{"formula": "AlMo6Ti", "sg": "Pm-3, #200", "case": "Ge incorporated on the Al sublattice, 1 out of 4", "xc": "r2SCAN", "substitution energy E_sub [eV]": 0.40}
{"formula": "AlIn3N3P(010)", "sg": "Cm, #8", "case": "3.6-Å-thick slab", "xc": "PET-OMat-S (machine-learned potential)", "surface energy [J m-2]": 1.07}
{"formula": "Pt8Co3Fe5", "sg": "Pm, #6", "case": "neutral Pt vacancy (site 6 of 8), 32-atom supercell, elemental reference states", "xc": "r2SCAN", "defect formation enthalpy ΔHf [eV]": 2.38}
{"formula": "high-pressure clinoenstatite (MgSiO3)", "sg": "C2/c", "xc": "HSE06", "unit cell dimension a [Å]": 9.427, "unit-cell edge length b [Å]": 8.853, "lattice parameter c [Å]": 5.010}
{"formula": "SnZrHfN", "sg": "P-6m2, #187", "case": "neutral Hf vacancy, 32-atom supercell, elemental reference states", "xc": "r²SCAN+SOC", "remark": "doubtful: it includes the strain energy of another functional's geometry", "defect formation enthalpy ΔHf [eV]": 1.57}
{"formula": "GaAl2Fe6B6", "sg": "C2/m, #12", "xc": "rMS-RPBEl", "magnetic moment [μB/atom]": 0.58}
{"formula": "Ga2Ru2YB", "sg": "P4/mmm, #123", "case": "neutral Ru-on-Ga antisite, 24 atoms per supercell", "xc": "r²SCAN+D3(BJ)+SOC", "electronic DOS in a window of about ±0.4 eV centered on the Fermi energy [states/eV per atom]": 0.443}
{"formula": "AlZnPdBa(11-20)", "sg": "R3m, #160", "case": "10.9-Å-thick slab", "xc": "WC", "WF [eV]": 2.77}
{"formula": "In2Pd9Y", "sg": "P4/mmm, #123", "case": "neutral In vacancy, 24-atom supercell, elemental reference states", "xc": "SevenNet-l3i5 (machine-learned potential)", "defect formation enthalpy ΔHf [eV]": 2.92}
{"formula": "ScNbGe", "case": "(001) film, about 7 Å thick (on the ordered crystal's own axes)", "xc": "WC", "electronic DOS in a window of about ±0.2 eV centered on the Fermi energy [states/eV per atom]": 0.933}
{"formula": "Ru2SmGe2(100)", "sg": "I4/mmm, #139", "case": "4.2-Å-thick slab", "xc": "PBEsol", "remark": "doubtful", "electronic DOS in a window of about ±0.2 eV centered on the Fermi energy [states/eV per atom]": 2.453, "spin polarization around the Fermi energy [%]": 63.22, "highest spin magnetic moment among all atomic sites [μB]": 5.406}
{"formula": "V", "sg": "Im-3m, #229", "case": "substitutional Co, 1 out of 32", "xc": "HSE06", "substitution energy E_sub [eV]": -0.26}
{"formula": "CuLi6B4O10", "sg": "P1, #1", "case": "neutral O vacancy (site 4 of 10), 42 atoms per supercell", "xc": "HSE06", "remark": "doubtful", "calculated largest spacing between adjacent energy levels near the Fermi level [eV]": 2.167}
{"formula": "NiRh3Ru4(11-20)", "sg": "P-6m2, #187", "case": "5.4-Å-thick slab", "xc": "PBEsol", "electronic DOS in a window of about ±0.2 eV centered on the Fermi energy [states/eV per atom]": 1.565, "spin polarization around the Fermi energy [%]": -12.56, "highest spin magnetic moment among all atomic sites [μB]": 0.621}
{"formula": "Fe5Hf", "sg": "F-43m, #216", "case": "neutral Hf vacancy, Fe-rich environment, 24 atoms per supercell", "xc": "HSE06", "remark": "doubtful: it includes the strain energy of another functional's geometry", "defect formation enthalpy ΔHf [eV]": 4.46}
{"formula": "hexagonal GeSb4Te7", "sg": "P-3m1, #164", "case": "Cu incorporated on the Sb sublattice (site 1 of 2), 8.33% Cu-doped", "xc": "HSE06", "calculated largest spacing between adjacent energy levels near the Fermi level [eV]": 0.599, "calculated ε(lowest unoccupied) − ε(highest occupied) [eV]": 0.000, "lab value": "GeSb4Te7 (amorphous): optical gap 0.5 eV (film, optical transmission)"}